DFT results

| Crystal | Symmetry | System | Functional | Single-axis r.m.s. atomic displacement √⟨u²⟩ of Sn at T = 298 K (r2SCAN with van der Waals correction) [angstrom] |
|---|---|---|---|---|
| NaSn₂As₃O₁₂ | R3̄, No. 148 | element: Sn | r2SCAN+rVV10, harmonic | 0.076 |